Simulation summary

1. H-Si(110) surface with each top Si atom singly terminated, etch step (*Si)(*SiH)2SiH + Br2(g) → (*Si)(*SiH)2SiBr + HBr(g) (Br2 replacing H), computational cell spanning 1.25 nm² in the surface plane: r2SCAN+rVV10 (remark: not checked against measurements) ΔE_ads prior to reaction (< 0 when bound) -0.30 eV, energy of reaction for infinitely separated reactants and products -1.95 eV
2. adatom-reconstructed clean Ge(111)-2×2, reaction Al(CH3)3(g) → Al(CH3)2* + CH3* (dissociative adsorption; Al(CH3)2 goes to the Ge rest atom and CH3 to the Ge adatom) at an adatom and the nearest rest atom (bare Ge and bare Ge), cell cross-section 1.66 nm² parallel to the surface: HSE06-D3(BJ)//r2SCAN+rVV10 (remark: not checked against measurements) adsorption energy of the reactant before it reacts (negative values mean binding) -1.10 eV, reaction energy with the separated reactants as the zero of energy, to the product -1.47 eV
3. bixbyite-structure In2O3(111) fluorinated to 3.4 F per nm², ligand transfer F* + AlCl(CH3)2 → CH3* + AlFCl(CH3), which hands CH3 to a top In atom (originally bonded to 3 O and 3 F; already with 2 CH3 in place of as many F; already 2.7 Å from its original site), simulation cell with a 1.78 nm² cross-section parallel to the surface: rev-vdW-DF2//r2SCAN+rVV10 (remark: not checked against measurements; the reagent may bind far more strongly at the surface's O) ΔE_ads before reaction (negative if bound) -2.16 eV
4. hydroxylated α-Al2O3(0001), with 15.3 bridging OH per nm², reaction O-H* + Ti(OMe)4 → O-Ti(OMe)3* + MeOH (first ligand exchange), 1.37 nm² cell: r2SCAN+rVV10 (remark: not checked against measurements) ΔE_ads of the pre-reaction complex (negative when bound) -1.43 eV, energy of reaction ΔE_r (reactants and products both separated) -0.80 eV, energy of reaction ΔE_r at the most favourable site studied (reactants and products both separated) -1.17 eV, reaction energy ΔE_r before product desorption, referenced to the separated reactants -1.62 eV, energy change on desorption of the product molecule (adsorbed → gas) 0.82 eV
5. bare (-111) surface of monoclinic HfO2, reaction BCl3 → BCl2* + Cl* (dissociative adsorption), calculated in a cell of 1.31 square nanometers: HSE06-D3(BJ)//r2SCAN+rVV10 (remark: not checked against measurements) ΔE_ads of the pre-reaction complex (negative when bound) -3.10 eV, E_rxn of the product vs. separated reactants -2.98 eV, reaction energy from the separated reactants to the product, at the best site found -3.02 eV
6. low-cristobalite SiO2(101) with 4.9 NH2 per square nanometre, etch step (*O)2SiF2 + HF(g) → (*O)SiF3 + *OH (HF breaking the Si-O back bond, with a neighbouring group of the surface as the proton's relay; once the site has reacted with 1 HF), computational cell spanning 1.63 nm² in the surface plane: r2SCAN+rVV10 (remark: not checked against measurements; the surface is metastable, as it has a lower form) ΔE_ads prior to reaction (< 0 when bound) -0.67 eV, product energy minus the sum of the isolated reactant energies -0.50 eV
7. β-Si3N4(0001) functionalized with 6.0 NH2 and 6.0 NH per square nanometer, reaction N-H* + AlBr3 → N-AlBr2* + HBr (first ligand exchange), calculated in a cell of 1.50 square nanometers: HSE06-D3(BJ)//r2SCAN+rVV10 (remark: not checked against measurements) ΔE_ads of the pre-reaction complex (negative when bound) -2.59 eV, energy of reaction ΔE_r (reactants and products both separated) -0.74 eV, energy of reaction ΔE_r at the most favourable site studied (reactants and products both separated) -1.06 eV, reaction energy ΔE_r before product desorption, referenced to the separated reactants -1.22 eV, energy change on desorption of the product molecule (adsorbed → gas) 0.48 eV